Computed values

| Crystal | Space group | Case | Method | Remark | Result | observed |
|---|---|---|---|---|---|---|
| MnGe2 | I4/mcm, #140 | - | HSE06 hybrid DFT | - | near-Fermi-level density of states (DOS, window half-width ≈ 0.2 eV) 0.309 states/eV per atom; DOS spin polarization near E_F -3.49 %; highest spin magnetic moment among all atomic sites 2.907 μB | - |
| ordered TaW0.25Mo0.75 | Fmmm, #69 | - | r2SCAN meta-GGA | - | V/N 16.7 A^3/atom | - |
| C6H2Br2N2O | P212121, #19 | under 3 GPa | SOGGA11 | doubtful | hole conductivity effective mass (directional harmonic mean) 6.970 m₀ | - |
| Hf2NbTe6 | C2/m, #12 | - | r2SCAN+D3(BJ) | - | V/N 30.0 A^3/atom | - |
| LuB2C2 | P4/mbm | +4.5% shear strain between [110] and [001] | DFT-LDA | - | theoretical band-gap energy 0.00 eV | unstrained LuB2C2 (phase not stated): band gap = 0 eV (a metal, no gap) |
| CsRbPtCl4Br2 | I-4m2, #119 | - | MS-PBEl | doubtful: it includes the strain energy of another functional's geometry | E_f -1.17 eV/atom | - |
| CsMg2Cd2As3 | Pmmm | - | HSE06 hybrid DFT | - | theoretical minimum direct energy gap 1.334 eV | - |
| Sc4RuCo | I422, #97 | under 4 GPa | r2SCAN meta-GGA | - | near-Fermi-level density of states (DOS, window half-width ≈ 0.2 eV) 0.894 states/eV per atom; G_VRH 25.98 GPa; isotropic Young's modulus in the Voigt–Reuss–Hill (VRH) scheme 72.26 GPa; elastic stiffness constant C11 167.4 GPa; elastic stiffness constant C12 104.4 GPa; elastic stiffness constant C13 63.59 GPa | - |
| ordered HfVSi0.5Ge0.5 | I4mm, #107 | - | PET-OMat-S (machine-learned potential) | - | V/N 16.3 A^3/atom | - |
| Ruddlesden–Popper K3Cd2F7 | - | - | PET-MAD-S 1.6 (machine-learned potential) | - | elastic stiffness constant C44 15.03 GPa; Poisson's ratio ν_H in the Hill approximation 0.320; polycrystalline P-wave velocity 4.629 km/s; transverse acoustic velocity v_T in polycrystalline form 2.383 km/s; Debye characteristic temperature from elastic data 306.2 K | - |
| ordered SrNiSn0.5Si1.5 | Cm, #8 | uniaxial strain ε = +1.5% along [100] | HSE06 hybrid DFT | - | V/N 19.8 A^3/atom | - |
| Ge6H22N2O6P2 | P21/c | - | HSE06+D3(BJ) | - | theoretical band-gap energy 4.75 eV | - |
| ordered In0.1Ga0.1Al0.8As0.4P0.6 | Pm, #6 | (001) in-plane biaxial strain of -0.75% | r2SCAN meta-GGA | - | V/N 21.6 A^3/atom | - |
| aluminum diboride (AlB2) | P6/mmm, #191 | - | optB86b-vdW | - | V/N 8.6 A^3/atom | - |
| TiAu4 | Pnma, #62 | - | HSE06 hybrid DFT | - | near-Fermi-level density of states (DOS, window half-width ≈ 0.4 eV) 0.311 states/eV per atom; relative total energy (I4/m phase taken as zero) 2.29 meV per atom | - |
| KVHFBr2 | Pmmm | on the lattice of KVHFCl2 | TASK | - | near-Fermi-level density of states (DOS, window half-width ≈ 0.2 eV) 0.414 states/eV per atom; DOS spin polarization near E_F 100 %; highest spin magnetic moment among all atomic sites 2.016 μB | - |